formula  space group  system  theory  remark  highest zone-center phonon frequency [cm-1]
Al5P3Sb2  R3m  -  DFT-PBEsol  without LO-TO splitting  441
rhombohedral Mg$_3$ScGaO$_6$  R3m  -  r2SCAN+D3(BJ)-ATM  without LO-TO splitting  713
trigonal MgCd$_3$Hg$_2$Se$_6$  P3m1  -  PET-OMAD-S (machine-learned potential)  without LO-TO splitting  283
tetragonal SrCa$_3$S$_4$  P4/mmm  -1.5% strain applied along the [110] axis  DFT-PBEsol  without LO-TO splitting  283